When a tetragonal InSn3Te4(2 1 0) slab in P4/mmm is calculated with r2SCAN+rVV10, the surface energy is 0.4 J/m². When a monoclinic In2Li2S6Si(1 1 1) slab in Cc is calculated with r2SCAN+rVV10, the surface energy is 0.5 J/m².